Calculated properties

According to RPBE on rescaled r²SCAN geometries, brittle cleavage along a (0001) sheet of Nb solutes occupying Ru lattice sites in Ru (P6<sub>3</sub>/mmc) (3.95 Nb per nm² or 1 per 4 primitive cells of the plane, neutral cell, cut between atomic planes 2.13 Å apart) (remark: not checked against measurements) has a W<sub>sep</sub>(with Nb) − W<sub>sep</sub>(pure) per Nb atom for rigid cleavage of -0.08 eV, a peak cohesive stress in unrelaxed cleavage, approximated by the stress at r2SCAN's peak-stress opening of 33.7 GPa and a relative shift of the maximum traction from the pure-crystal value, estimated at the opening of maximum traction in r2SCAN of -3.4 %.